crystal  system  functional  remark  result
AlN (aluminium nitride)  N self-interstitial (N_i), charge 0, Cs symmetry  HSE06 at r²SCAN's lattice  -  length of the defect's N-N bond 1.363 Å
bare monoclinic HfO2(001)  N atom (bonded to N) of intact adsorbed N2, coverage 0.95 per nm²  r²SCAN+rVV10  the surface is metastable, as it has a lower form  internuclear distance of the nitrogen-nitrogen bond 1.09 Å; height along the surface normal, measured from the adsorbate-free slab's topmost heavy atom 2.3 Å